Formula & Space group & Functional & E_form [eV/atom] & experiment \\
\hline
ZrTi2N & Cmmm & r2SCAN & -1.10 & - \\
wolframite-type zinc molybdate & - & r2SCAN+U & -1.90 & ZnMoO4 (P-1): formation enthalpy -1139.7 kJ/mol, or -1.9687 eV/atom \\
La3Pd3Al & Cmcm & r2SCAN & -0.81 & - \\
ilmenite (iron(II) titanate) & - & HSE06 & -2.57 & formation enthalpy -295.6 kcal/mol (ilmenite, 298 K) \\
Pr17Dy6InO36 & P1 & r2SCAN & -3.58 & - \\
MnPd2Cu5 & Pbam & r2SCAN & -0.17 & - \\
In(OH)3 (indium hydroxide) & R-3 & r2SCAN & -1.37 & In(OH)3 (Im-3): formation enthalpy -895 kJ/mol, or -1.33 eV/atom (298 K) \\
perovskite SmRhO3 & - & r2SCAN & -2.40 & - \\
PrCuSb2 & P4/nmm & r2SCAN+rVV10 & -0.79 & - \\
NiInSb & F-43m & r2SCAN+rVV10 & -0.19 & - \\
La8Hf15Ir16Cu & P-4m2 & PBEsol & -0.73 & - \\
ScGaO3 & Pm-3m & r2SCAN & -2.30 & - \\
Cu16Cd7NiSn8Te16S16 & Fmm2 & r2SCAN+rVV10 & -0.33 & - \\
La3AuN & Pnma & r2SCAN & -1.03 & - \\
Ni7GeAs2 & Pnma & r2SCAN & -0.13 & - \\
aragonite-type barium carbonate & - & HSE06 & -2.37 & formation enthalpy -1216.3 kJ/mol (witherite, 298 K) \\
Ge2Te3 & P-31m & r2SCAN+rVV10 & -0.02 & - \\
Ba2CdP2 & Cmc21 & r2SCAN & -1.08 & - \\
Ag2CuAsSe4 & I-4 & r2SCAN & -0.14 & - \\
Y8As4S3 & C2/m & r2SCAN & -1.89 & - \\
Zr5SiSb3 & P63/mcm & r2SCAN & -0.89 & - \\
CuTa2S4 & P3m1 & optB86b-vdW & -0.99 & - \\
Hg2Mo2O7 & P2/c & r2SCAN & -1.63 & - \\
MoSeS (molybdenum sulfide selenide) & P-3m1 & r2SCAN+D4 & -0.86 & - \\